DFT results

Q: What does r²SCAN+rVV10 give for a freestanding (001)-oriented ZrO$_{2}$ thin film 6 cation layers thick, cut from the ferroelectric orthorhombic Pca2_1 phase (polar axis ∥ c, 1×2 cell (53 Å²), F⁻ added on the (+) face and O→F substitution on the (−) face, 3 each per cell) (remark: not checked against measurements)?
A: The eff. coordination no., cation layer 1 from the positive-polarization side is 5.8, the eff. coordination no., cation layer 2 from the positive-polarization side is 6.7, the eff. coordination no., cation layer 3 from the positive-polarization side is 6.7, the eff. coordination no., cation layer 4 from the positive-polarization side is 6.7, the eff. coordination no., cation layer 5 from the positive-polarization side is 6.6 and the eff. coordination no., cation layer 6 from the positive-polarization side is 5.7.

Q: What does r²SCAN+rVV10 give for an antipolar o-HfO$_{2}$ (100) film (Pbca, freestanding, 6 cation layers thick) (hkl in the 10.0 × 5.2 × 5.0 Å cell setting, 4 H$_{2}$O/26 Å² adsorbed on each face) (remark: not checked against measurements)?
A: The effective CN in cation plane 1, numbered from the surface inward and averaged over both faces is 6.8, the effective CN in cation plane 2, numbered from the surface inward and averaged over both faces is 6.9 and the effective CN in cation plane 3, numbered from the surface inward and averaged over both faces is 6.9.

Task: estimate the r²SCAN+rVV10 result for a free-standing (110) slab of tetragonal (P42/nmc) Hf$_{0.5}$Zr$_{0.5}$O$_{2}$ with 6 cation layers (indices defined for lattice constants 3.6, 3.6, 5.2 Å, hafnium and zirconium occupying alternate planes, double-sided adsorption with 2 HCl per side in a 26 Å² cell) (remark: not checked against measurements; it may have no barrier to the lower form; only metastable).
Answer: effective CN in cation plane 1, numbered from the surface inward and averaged over both faces 6.4, effective CN in cation plane 2, numbered from the surface inward and averaged over both faces 6.75 and effective CN in cation plane 3, numbered from the surface inward and averaged over both faces 6.6